Simulation summary

- Pd (palladium) (space group Fm$\bar{3}$m), tensile loading in the [111] direction, uniaxial stress state: r2SCAN meta-GGA (remark: a lower, probably false magnetic state was set aside; past the first instability in r2SCAN) frequency of the softest non-translational phonon mode in a small supercell under 10% tensile strain (negative values denote imaginary modes) 1.70 THz, frequency of the softest non-translational phonon mode in a small supercell under 15% tensile strain (negative values denote imaginary modes) -0.29 THz, frequency of the softest non-translational phonon mode in a small supercell under 22.5% tensile strain (negative values denote imaginary modes) -1.92 THz
- TiO$_{2}$ (titania) (space group I4$_{1}$/amd), anatase, [010] shear on (001) under otherwise stress-free conditions: r2SCAN meta-GGA lowest phonon frequency at 14% shear strain (small-supercell wavevectors, translational modes excluded, negative if imaginary) 3.10 THz, lowest phonon frequency at 17.5% shear strain (small-supercell wavevectors, translational modes excluded, negative if imaginary) 3.16 THz
- PtAl$_{2}$ (platinum dialuminide) (space group Fm$\bar{3}$m), CaF2-type lattice, uniaxial strain perpendicular to (100), no lateral (Poisson) relaxation: r2SCAN meta-GGA frequency of the softest non-translational phonon mode in a small supercell under 24% tensile strain (negative values denote imaginary modes) 0.23 THz
- AlMo$_{3}$ (space group Pm$\bar{3}$n), Cr$_{3}$Si-type crystal, [100] tensile test, cell otherwise free to relax: r2SCAN meta-GGA (remark: past the first instability in r2SCAN) frequency of the softest non-translational phonon mode in a small supercell under 20% tensile strain (negative values denote imaginary modes) -1.56 THz
- HfN (hafnium mononitride) (space group Fm$\bar{3}$m), tensile loading in the [110] direction, uniaxial stress state: r2SCAN meta-GGA (remark: past the first instability in r2SCAN) frequency of the softest non-translational phonon mode in a small supercell under 20% tensile strain (negative values denote imaginary modes) -0.31 THz, frequency of the softest non-translational phonon mode in a small supercell under 22.5% tensile strain (negative values denote imaginary modes) -1.75 THz
- CoAl (cobalt monoaluminide) (space group Pm$\bar{3}$m), under uniaxial strain perpendicular to (110), in-plane lattice parameters fixed: r2SCAN meta-GGA (remark: run without spin, though a magnetic state lies lower at the highest stress) frequency of the softest non-translational phonon mode in a small supercell under 12% tensile strain (negative values denote imaginary modes) 3.69 THz
- Al$_{3}$Sc (scandium trialuminide) (space group Pm$\bar{3}$m), L1_2 structure, uniaxial strain normal to (110), lateral lattice fixed: r2SCAN meta-GGA frequency of the softest non-translational phonon mode in a small supercell under 18% tensile strain (negative values denote imaginary modes) 1.21 THz, frequency of the softest non-translational phonon mode in a small supercell under 21% tensile strain (negative values denote imaginary modes) 0.70 THz
- Rh (metallic rhodium) (space group Fm$\bar{3}$m), (110)[1$\bar{1}$0] shear loading, all other σ$_{ij}$ = 0: r2SCAN meta-GGA (remark: run without spin, though a magnetic state lies lower at the highest stress) lowest phonon frequency at 14% shear strain (small-supercell wavevectors, translational modes excluded, negative if imaginary) 1.58 THz
- V (vanadium metal) (space group Im$\bar{3}$m), tensile loading in the [111] direction, uniaxial stress state: r2SCAN meta-GGA (remark: past the first instability in r2SCAN) frequency of the softest non-translational phonon mode in a small supercell under 27.5% tensile strain (negative values denote imaginary modes) 0.74 THz, frequency of the softest non-translational phonon mode in a small supercell under 30% tensile strain (negative values denote imaginary modes) -1.10 THz, frequency of the softest non-translational phonon mode in a small supercell under 35% tensile strain (negative values denote imaginary modes) -2.52 THz
- ZnS (zinc(II) sulfide) (space group F$\bar{4}$3m), tensile loading in the [111] direction, uniaxial stress state: r2SCAN meta-GGA frequency of the softest non-translational phonon mode in a small supercell under 12.5% tensile strain (negative values denote imaginary modes) 1.96 THz
- NaCl (table salt) (space group Fm$\bar{3}$m), (111)[11$\bar{2}$] shear loading, all other σ$_{ij}$ = 0: r2SCAN meta-GGA lowest phonon frequency at 21% shear strain (small-supercell wavevectors, translational modes excluded, negative if imaginary) 1.58 THz, lowest phonon frequency at 24.5% shear strain (small-supercell wavevectors, translational modes excluded, negative if imaginary) 0.93 THz
- TaC (tantalum monocarbide) (space group Fm$\bar{3}$m), (001)[110] shear loading, all other σ$_{ij}$ = 0: r2SCAN meta-GGA lowest phonon frequency at 14% shear strain (small-supercell wavevectors, translational modes excluded, negative if imaginary) 2.00 THz, lowest phonon frequency at 17.5% shear strain (small-supercell wavevectors, translational modes excluded, negative if imaginary) 1.30 THz
- CdS (cadmium(II) sulfide) (space group F$\bar{4}$3m), tensile loading in the [100] direction, uniaxial stress state: r2SCAN meta-GGA (remark: past the first instability in r2SCAN) frequency of the softest non-translational phonon mode in a small supercell under 25% tensile strain (negative values denote imaginary modes) 0.95 THz, frequency of the softest non-translational phonon mode in a small supercell under 27.5% tensile strain (negative values denote imaginary modes) 0.92 THz, frequency of the softest non-translational phonon mode in a small supercell under 30% tensile strain (negative values denote imaginary modes) 0.90 THz, frequency of the softest non-translational phonon mode in a small supercell under 45% tensile strain (negative values denote imaginary modes) -6.22 THz